Computed values

At the rev-vdW-DF2 level, MoCl4 adsorbed on silicon-terminated Mo3Si(110) after deposition of 8.9 at./nm² of silicon (in-plane cell area 1.35 nm²) shows a d(Mo_ads–Si_surf), shortest of 2.54 Å, a shortest bond from adsorbate Mo to surface Mo of 2.90 Å, a d(Cl_ads–Si_surf), shortest of 2.17 Å and a longest Mo-Cl bond length in the adsorbate of 2.64 Å.